Simulation summary

r2SCAN+rVV10 predicts that Ti2CBr2 (space group No. 164) has a density of 5.19 g/cc, an energy of cohesion of 5.38 eV atom⁻¹ and an electronic DOS g(E_F) of 0.24 per eV per atom.
r²SCAN gives Y2Fe11Si6 (space group No. 166) an enthalpy of formation of -0.33 eV atom⁻¹.